First-principles data

compound; symmetry; method; result
ThUOs₄; F4̄3m, No. 216; r2SCAN; "TD-DFT optical penetration depth δp at λ = 30.4 nm 20.2 nm; TD-DFT optical penetration depth δp at λ = 58.4 nm 5.0 nm; 30.4 nm reflectivity calculated with time-dependent DFT 1.94 %; 58.4 nm reflectivity calculated with time-dependent DFT 21.9 %"
MoB3; R-3m; LDA; "TD-DFT optical penetration depth δp at λ = 30.4 nm 14.0 nm; TD-DFT optical penetration depth δp at λ = 58.4 nm 6.6 nm; 30.4 nm reflectivity calculated with time-dependent DFT 1.17 %; 58.4 nm reflectivity calculated with time-dependent DFT 34.4 %"
Li2SiS3; Cmc21; LDA; "TD-DFT optical penetration depth δp at λ = 30.4 nm 422.2 nm; TD-DFT optical penetration depth δp at λ = 58.4 nm 24.5 nm; 30.4 nm reflectivity calculated with time-dependent DFT 0.15 %; 58.4 nm reflectivity calculated with time-dependent DFT 6.2 %; ratio of the absorption depth at 30.4 nm to that at 58.4 nm 17.2"
Zr₂Re₆Pt; Immm, No. 71; LDA; "TD-DFT optical penetration depth δp at λ = 30.4 nm 17.9 nm; TD-DFT optical penetration depth δp at λ = 58.4 nm 5.7 nm; 30.4 nm reflectivity calculated with time-dependent DFT 0.71 %; 58.4 nm reflectivity calculated with time-dependent DFT 31.6 %"
Li₄P₂S₆; P3̄1m, No. 162; LDA; "TD-DFT optical penetration depth δp at λ = 30.4 nm 369.0 nm; TD-DFT optical penetration depth δp at λ = 58.4 nm 19.9 nm; 30.4 nm reflectivity calculated with time-dependent DFT 0.21 %; 58.4 nm reflectivity calculated with time-dependent DFT 9.1 %; ratio of the absorption depth at 30.4 nm to that at 58.4 nm 18.5"
URh₆Si₄; P6̄m2, No. 187; LDA; "TD-DFT optical penetration depth δp at λ = 30.4 nm 15.0 nm; TD-DFT optical penetration depth δp at λ = 58.4 nm 7.3 nm; 30.4 nm reflectivity calculated with time-dependent DFT 1.47 %; 58.4 nm reflectivity calculated with time-dependent DFT 17.9 %"
Be₂B₂C; R3̄m, No. 166; LDA; "TD-DFT optical penetration depth δp at λ = 30.4 nm 65.5 nm; TD-DFT optical penetration depth δp at λ = 58.4 nm 7.3 nm; 30.4 nm reflectivity calculated with time-dependent DFT 1.1 %; 58.4 nm reflectivity calculated with time-dependent DFT 35.4 %"
GeSiS₄; I4̄, No. 82; LDA; "TD-DFT optical penetration depth δp at λ = 30.4 nm 198.2 nm; TD-DFT optical penetration depth δp at λ = 58.4 nm 21.7 nm; 30.4 nm reflectivity calculated with time-dependent DFT 0.21 %; 58.4 nm reflectivity calculated with time-dependent DFT 8.9 %; ratio of the absorption depth at 30.4 nm to that at 58.4 nm 9.2"
WAlC₂; P6̄m2, No. 187; r2SCAN; "TD-DFT optical penetration depth δp at λ = 30.4 nm 39.7 nm; TD-DFT optical penetration depth δp at λ = 58.4 nm 6.3 nm; 30.4 nm reflectivity calculated with time-dependent DFT 0.39 %; 58.4 nm reflectivity calculated with time-dependent DFT 39.1 %"
UW₄C₄; P4/m, No. 83; r2SCAN; "TD-DFT optical penetration depth δp at λ = 30.4 nm 16.6 nm; TD-DFT optical penetration depth δp at λ = 58.4 nm 5.9 nm; 30.4 nm reflectivity calculated with time-dependent DFT 0.70 %; 58.4 nm reflectivity calculated with time-dependent DFT 25.7 %"
Re4RuAl2; I4/mmm; r2SCAN; "TD-DFT optical penetration depth δp at λ = 30.4 nm 38.1 nm; TD-DFT optical penetration depth δp at λ = 58.4 nm 5.8 nm; 30.4 nm reflectivity calculated with time-dependent DFT 0.36 %; 58.4 nm reflectivity calculated with time-dependent DFT 31.3 %"
HP3-SiS₂; -; LDA; "TD-DFT optical penetration depth δp at λ = 30.4 nm 317.6 nm; TD-DFT optical penetration depth δp at λ = 58.4 nm 19.7 nm; 30.4 nm reflectivity calculated with time-dependent DFT 0.24 %; 58.4 nm reflectivity calculated with time-dependent DFT 10.9 %; ratio of the absorption depth at 30.4 nm to that at 58.4 nm 16.1"